Computed values

compound, space group, case, functional, remark, result, experiment
Na2SrTa2Te7, I4/mmm, -, SevenNet-l3i5 (machine-learned potential), -, lowest q = 0 optical phonon frequency ν_opt (minus sign if imaginary) -50.55 cm^-1, -
OsRu3As8, C2/m, -, PET-OMat-S (machine-learned potential), -, lowest q = 0 optical phonon frequency ν_opt (minus sign if imaginary) 91.23 cm^-1, -
titanium orthosilicate, "Cmmm, orthorhombic", -, PW91+U, -, lowest q = 0 optical phonon frequency ν_opt (minus sign if imaginary) 168.1 cm^-1; ⟨ε∞⟩ 5.215, -
HfCrN2, "P4/mmm, tetragonal", -, PET-OMat-S (machine-learned potential), -, lowest q = 0 optical phonon frequency ν_opt (minus sign if imaginary) 115.8 cm^-1, -
ordered W0.5Mo0.5S2, "P-6m2, hexagonal", -2% strain applied along the [11-20] axis, GFN1-xTB (tight binding), doubtful: it relaxed to a cell whose proportions differ from the given one's by over 8%, lowest q = 0 optical phonon frequency ν_opt (minus sign if imaginary) 22.05 cm^-1, -
InAl2N3, "P3m1, trigonal", -, DFT-r2SCAN, -, lowest q = 0 optical phonon frequency ν_opt (minus sign if imaginary) 111.6 cm^-1; ⟨ε∞⟩ 5.166, -
NbIrAl2, "I-4m2, tetragonal", -, MACE-MPA-0 (machine-learned potential), -, lowest q = 0 optical phonon frequency ν_opt (minus sign if imaginary) 103.6 cm^-1, -
Cd5HgS6, "P3m1, trigonal", constrained to the Cd5HgSe6 lattice, DFT-PBEsol, -, lowest q = 0 optical phonon frequency ν_opt (minus sign if imaginary) 24.20 cm^-1, -
Cs2SiF6, Fm-3m, at 2.5 GPa, DFT-r2SCAN, -, lowest q = 0 optical phonon frequency ν_opt (minus sign if imaginary) 82.74 cm^-1, -
alpha′-Ag3In, Pm-3m, "+1.6% biaxial strain in the (111) plane, other dimensions held", DFT-PBE, -, lowest q = 0 optical phonon frequency ν_opt (minus sign if imaginary) 76.22 cm^-1, -
ordered AlAs0.5Sb0.5, "R3m, rhombohedral", under +2.25% shear between [1-100] and [0001], DFT-PBE, -, lowest q = 0 optical phonon frequency ν_opt (minus sign if imaginary) 59.50 cm^-1, -
zirconium diselenide, "P-3m1, trigonal", +1% strain applied along the [1-100] axis, GFN1-xTB (tight binding), doubtful: it relaxed to a cell whose proportions differ from the given one's by over 8%, lowest q = 0 optical phonon frequency ν_opt (minus sign if imaginary) 123.8 cm^-1, -
LaYGa2S6, P4/mmm, -, SevenNet-l3i5 (machine-learned potential), -, lowest q = 0 optical phonon frequency ν_opt (minus sign if imaginary) -163.9 cm^-1, -
CaLa4HgSe8, I-4, -, PET-OMat-S (machine-learned potential), -, lowest q = 0 optical phonon frequency ν_opt (minus sign if imaginary) 16.09 cm^-1, -
YAlO3, R-3c, -, DFT (LDA), -, lowest q = 0 optical phonon frequency ν_opt (minus sign if imaginary) 29.29 cm^-1, -
ordered Si0.5Ge0.5O2, "Cmmm, orthorhombic", -, rigid-ion Morse (force field), -, lowest q = 0 optical phonon frequency ν_opt (minus sign if imaginary) 189.0 cm^-1, -
cubic perovskite potassium tin iodide, -, P = 6 GPa, DFT (LDA), "doubtful: the k-mesh, or the interpolation on it, may be too coarse", lowest q = 0 optical phonon frequency ν_opt (minus sign if imaginary) -44.06 cm^-1, -
delafossite CuInO2, R-3m, -, DFT-PBEsol, -, lowest q = 0 optical phonon frequency ν_opt (minus sign if imaginary) 125.2 cm^-1, -
rock-salt zirconium nitride, "Fm-3m, cubic", +1.5% strain applied along the [001] axis, optB88-vdW, -, lowest q = 0 optical phonon frequency ν_opt (minus sign if imaginary) 439.1 cm^-1, -
WMoO6, P4/nmm, "+1% biaxial strain in the (110) plane, other dimensions held", DFT-PBEsol, -, lowest q = 0 optical phonon frequency ν_opt (minus sign if imaginary) -231.2 cm^-1, -
cubic barium titanate, "Pm-3m, cubic", under +2.25% shear between [110] and [001], PET-OMAD-S (machine-learned potential), -, lowest q = 0 optical phonon frequency ν_opt (minus sign if imaginary) -198.0 cm^-1, -
Ac2ZnGe, "Fm-3m, cubic", -, PET-OMat-S (machine-learned potential), -, lowest q = 0 optical phonon frequency ν_opt (minus sign if imaginary) 87.98 cm^-1, -
InAlNAs, "Pmm2, orthorhombic", -, DFT-PBEsol, -, lowest q = 0 optical phonon frequency ν_opt (minus sign if imaginary) 109.7 cm^-1, -
Li2MnO2, P-3m1, +1.5% uniaxial strain along [0001], rigid-ion Morse (force field), -, lowest q = 0 optical phonon frequency ν_opt (minus sign if imaginary) 207.9 cm^-1, -
α-alumina, "R-3c, rhombohedral", P = 15 GPa, DFT-PBE, -, lowest q = 0 optical phonon frequency ν_opt (minus sign if imaginary) 314.8 cm^-1; ⟨ε∞⟩ 3.219, "Al2O3 (R-3c) at ambient pressure: electronic permittivity = 3.1 (single crystal, 300 K)"
ZrVTi2Ge2Si6, C2, -, PET-OMat-S (machine-learned potential), -, lowest q = 0 optical phonon frequency ν_opt (minus sign if imaginary) 138.2 cm^-1, -
InBNAs, P-6m2, -, PET-MAD-S 1.6+D3(BJ) (machine-learned potential), -, lowest q = 0 optical phonon frequency ν_opt (minus sign if imaginary) 33.40 cm^-1, -
w-BN, P63mc, -, DFT-PBE, -, lowest q = 0 optical phonon frequency ν_opt (minus sign if imaginary) 472.2 cm^-1, -
antifluorite magnesium plumbide, -, -, AM05, -, lowest q = 0 optical phonon frequency ν_opt (minus sign if imaginary) 180.5 cm^-1, -
Na3Cl2Br, "Immm, orthorhombic", -, PET-OMat-S+D3(BJ) (machine-learned potential), -, lowest q = 0 optical phonon frequency ν_opt (minus sign if imaginary) 85.17 cm^-1, -
beta-copper(I) chloride, -, -, GFN1-xTB (tight binding), -, lowest q = 0 optical phonon frequency ν_opt (minus sign if imaginary) 50.82 cm^-1, -
Pt2CuAl, "P4/mmm, tetragonal", +3.6% strain applied along the [001] axis, EAM (force field), doubtful: it relaxed to a cell whose proportions differ from the given one's by over 8%, lowest q = 0 optical phonon frequency ν_opt (minus sign if imaginary) 90.39 cm^-1, -